Calculated properties

Within PBE, a 2D sheet of BiSbSe3 (both in-plane lattice constants changed by +3%) is found to have an ionization energy of 5.72 eV.

Within r2SCAN, MgLa (space group Pm-3m, No. 221) (in the LaZn lattice) is found to have a density of states within about 0.2 eV of the Fermi level of 0.827 states/eV per atom and a mean Fermi velocity of 4.757 10⁵ m/s.

α-quartz germanium oxide was studied in RPBE, where its computed smallest direct gap equals 3.447 eV. In experiments on it, the band gap is 6.6 eV (hexagonal, quartz type).

Within HSE06@PBE, AlBN2 (space group P-4m2, No. 115) (-2.4% biaxial strain parallel to (001)) is found to have a computed smallest direct gap of 4.681 eV.